Calculated properties

orthorhombic platinum monosilicide [Pnma, #62]; optB88-vdW; N(E) within ~0.4 eV of E$_F$ 0.258 states/eV per atom
ZrHf$_2$C$_3$ [P$\bar{3}$m1, #164], neutral C self-interstitial, 24-atom cell; DFT-r2SCAN; N(E) within ~0.4 eV of E$_F$ 0.149 states/eV per atom
TiNbSiGe [Cm], Sc substituting for Ti, 1 in 8; DFT-PBE; N(E) within ~0.4 eV of E$_F$ 0.497 states/eV per atom
InBP2 [P3m1], neutral In-on-B antisite, 36-atom cell; DFT-PBEsol; N(E) within ~0.4 eV of E$_F$ 0.145 states/eV per atom
NbHf$_4$C$_5$ [I4/mmm, #139], O at the C position (next to 5 Hf and 1 Nb), 10% O; PW91; N(E) within ~0.4 eV of E$_F$ 0.227 states/eV per atom
1T-platinum(IV) selenide [P$\bar{3}$m1, #164], Br at the Se position, under -1.5% of biaxial strain in the (0001) plane, 1 in 18; DFT-PBE; N(E) within ~0.4 eV of E$_F$ 0.290 states/eV per atom
ordered MoGe$_{0.5}$Si$_{1.5}$ [Amm2, #38], In at the Si position (next to 3 Ge, 5 Mo and 2 Si), 16.7% In; DFT-PBEsol; N(E) within ~0.4 eV of E$_F$ 0.268 states/eV per atom
Al$_3$Nb$_2$Hf$_3$ [P6$_3$/mcm, #193], Mo at the Nb position, 1 in 8; TPSS; N(E) within ~0.4 eV of E$_F$ 0.685 states/eV per atom
Si3CSn2 [P3m1], In substituting for Si (next to 1 Si and 3 Sn), 1 in 12; DFT (LDA); N(E) within ~0.4 eV of E$_F$ 0.215 states/eV per atom
Ni$_2$CoS$_4$ [I4$_1$/amd, #141], neutral Ni on the Co site, 28-atom cell; r²SCAN+rVV10; N(E) within ~0.4 eV of E$_F$ 0.513 states/eV per atom
CaMgGe2Si2 [R3m]; DFT-PBEsol; N(E) within ~0.4 eV of E$_F$ 0.225 states/eV per atom
Si2CGe [P3m1], P substituting for C (site 1 of 2), 1 in 8; LAK; N(E) within ~0.4 eV of E$_F$ 0.140 states/eV per atom
PdPtSi [I$\bar{4}$m2, #119]; DFT-PBEsol; N(E) within ~0.4 eV of E$_F$ 0.399 states/eV per atom
zirconium(III) nitride [P$\bar{3}$m1, #164], C at the N position, 1 in 18; SCAN; N(E) within ~0.4 eV of E$_F$ 0.294 states/eV per atom
Ga$_2$Th [P6/mmm, #191], Si at the Ga position, under -0.75% of biaxial strain in the (0001) plane, 1 in 16; DFT-r2SCAN (remark: doubtful); N(E) within ~0.4 eV of E$_F$ 0.468 states/eV per atom
Ta$_3$Ge$_5$Si [C2, #5]; DFT-PBE; N(E) within ~0.4 eV of E$_F$ 0.327 states/eV per atom